DFT results

Task: estimate the BLYP result for the Pb3S2Te (010) surface (space group C2/c) (thickness t = 13.0 Å) (remark: doubtful: it includes the strain energy of another functional's geometry).
Answer: surface energy per unit area 0.04 J m-2

Q: What does PET-OMAD-S (machine-learned potential) give for the Rb2KOCl (110) surface (space group Cmcm) (thickness t = 15.8 Å)?
A: The surface energy per unit area is 0.24 J m-2.

Task: estimate the EAM (force field) result for the L12 TiAl3 (111) surface (thickness t = 4.6 Å).
Answer: surface energy per unit area 0.96 J m-2

Task: estimate the PET-MAD-S 1.6 (machine-learned potential) result for the Pd4Cu3In2 (010) surface (space group C2/m) (thickness t = 4.0 Å).
Answer: surface energy per unit area 1.40 J m-2

Q: What does r2SCAN+rVV10 give for the (001) surface of Na2Li2IrO4 (space group C2/m) (6.0 Å film) (remark: doubtful: it includes the strain energy of another functional's geometry)?
A: The surface energy per unit area is 0.56 J m-2.

Q: What does PBEsol+D3(BJ) give for the HgZn4S3Te2 (11-20) surface (space group R3m) (thickness t = 8.1 Å)?
A: The surface energy per unit area is 0.54 J m-2.

Task: estimate the PBEsol result for the La2Ni3 (110) surface (space group Cmce) (thickness t = 8.8 Å).
Answer: surface energy per unit area 1.27 J m-2

Q: What does HSEsol give for the (10-11) surface of Cu7In6 (space group R-3m) (8.9 Å film) (remark: doubtful: it includes the strain energy of another functional's geometry)?
A: The surface energy per unit area is 0.82 J m-2.

Task: estimate the r2SCAN+D4 result for the CaAuIn (100) surface (space group Pnma) (thickness t = 3.6 Å).
Answer: surface energy per unit area 0.90 J m-2

Task: estimate the HSE06 result for the (010) surface of Mg2Rh3Si (space group Cmmm) (12.7 Å film) (remark: doubtful: it includes the strain energy of another functional's geometry).
Answer: surface energy per unit area 1.94 J m-2

Task: estimate the r2SCAN+SOC result for the Au5Ag4Zn (110) surface (space group P4/mmm) (thickness t = 8.1 Å) (remark: doubtful: it includes the strain energy of another functional's geometry).
Answer: surface energy per unit area 1.08 J m-2

Q: What does r2SCAN give for the LaAg2Si2 (100) surface (space group I4/mmm) (thickness t = 4.3 Å)?
A: The surface energy per unit area is 1.31 J m-2.

Q: What does MACE-MPA-0 (machine-learned potential) give for the MoRuGe (11-20) surface (space group P-6m2) (thickness t = 8.4 Å)?
A: The surface energy per unit area is 2.12 J m-2.

Task: estimate the MACE-MPA-0 (machine-learned potential) result for the Cu5In (10-10) surface (space group P-62m) (thickness t = 4.0 Å).
Answer: surface energy per unit area 1.39 J m-2

Task: estimate the HSE06 result for the Ti5AlSb2 (101) surface (space group I4/mcm) (thickness t = 9.2 Å) (remark: doubtful: it includes the strain energy of another functional's geometry).
Answer: surface energy per unit area 1.70 J m-2

Task: estimate the PET-MAD-S 1.6 (machine-learned potential) result for the TiGa2F8 (010) surface (space group C2/m) (thickness t = 6.9 Å).
Answer: surface energy per unit area 0.25 J m-2

Q: What does optB86b-vdW give for the Mg6IrPd2 (0001) surface (space group P-3m1) (thickness t = 8.5 Å) (remark: doubtful: it includes the strain energy of another functional's geometry)?
A: The surface energy per unit area is 1.09 J m-2.

Task: estimate the PBEsol result for the TaRuFeAl (110) surface (space group F-43m) (thickness t = 17.0 Å).
Answer: surface energy per unit area 2.98 J m-2

Q: What does SevenNet-l3i5 (machine-learned potential) give for the (010) surface of Cs2BaCd2O4 (space group C2/m) (5.9 Å film)?
A: The surface energy per unit area is 0.36 J m-2.

Task: estimate the HSE06 result for the V3Mo3Sb2 (10-10) surface (space group R32) (thickness t = 10.1 Å) (remark: doubtful: it includes the strain energy of another functional's geometry).
Answer: surface energy per unit area 2.22 J m-2

Q: What does HSE06 give for the MgIrZn (110) surface (space group I4mm) (thickness t = 13.3 Å) (remark: doubtful: it includes the strain energy of another functional's geometry)?
A: The surface energy per unit area is 1.64 J m-2.

Q: What does SG4 give for the TiIr3 (10-11) surface (space group P6_3/mmc) (thickness t = 9.6 Å) (remark: doubtful: it includes the strain energy of another functional's geometry)?
A: The surface energy per unit area is 3.29 J m-2.

Task: estimate the optB88-vdW result for the (010) surface of Sc2Pt4AlGe (space group Amm2) (3.5 Å film) (remark: doubtful: it includes the strain energy of another functional's geometry).
Answer: surface energy per unit area 1.70 J m-2

Task: estimate the PET-OMat-S (machine-learned potential) result for the Ta3VW2 (110) surface (space group P4/mmm) (thickness t = 6.8 Å).
Answer: surface energy per unit area 2.59 J m-2